First-principles data

compound; space group; functional; imaginary part of the interband dielectric function at 0.5 eV; imaginary part of the interband dielectric function at 0.75 eV; imaginary part of the interband dielectric function at 1 eV; imaginary part of the interband dielectric function at 1.25 eV; imaginary part of the interband dielectric function at 1.5 eV; imaginary part of the interband dielectric function at 2 eV
Mg3IrIn3Ge2; P-62m; r²SCAN; 6.1; 12; 14; 22; 27; 29